DFT results

At the AM05 level, Zn4Te2SSe [C2, no. 5] (ordered C2 structure) shows a cell volume per atom of 24.5 Å^3/atom. According to rVV10, ScBN2 [P-6m2, no. 187] has a cell volume per atom of 14.8 Å^3/atom. According to DFT (PBEsol), NiPtGe [P6_3/mmc, no. 194] has a cell volume per atom of 13.2 Å^3/atom. According to SevenNet-l3i5 (machine-learned potential), Ni4AgCuSn2 [P4/mmm] (-1% biaxial strain in the (100) plane) has a cell volume per atom of 14.0 Å^3/atom.